Computed values

tetragonal C1 N1 Zr2 in #123; revPBE; density of states within about 0.4 eV of the Fermi energy: 0.239 states/eV per atom
Mo1 S2 Se2 Ta1, free-standing 2D crystal; LDA; density of states within about 0.4 eV of the Fermi energy: 0.550 states/eV per atom; ΔE_mix vs. isostructural 2D TaMoSe₄ and 2D TaMoS₄: -4.531 meV atom⁻¹
rhombohedral As2 Ga5 Sb3 in #160; TPSS; density of states within about 0.4 eV of the Fermi energy: 0.048 states/eV per atom
monoclinic Ag1 Au3 Cu2 Sn2 in #6; GGA-PBE; density of states within about 0.4 eV of the Fermi energy: 0.292 states/eV per atom
Nb₂GaC MAX phase, B_{C} defect, 1/8 substitution; GGA-PBE; density of states within about 0.4 eV of the Fermi energy: 0.407 states/eV per atom
AuCu2AsS4 in P-42m; GGA-PBEsol; density of states within about 0.4 eV of the Fermi energy: 0.442 states/eV per atom
monoclinic Hf1 N4 Nb1 Ti2 in #12, Zr_{Hf} defect, doped with 16.7% zirconium; LDA; density of states within about 0.4 eV of the Fermi energy: 0.392 states/eV per atom
monoclinic Hf1 Si8 Ti2 Zr1 in #8; r²SCAN; density of states within about 0.4 eV of the Fermi energy: 0.244 states/eV per atom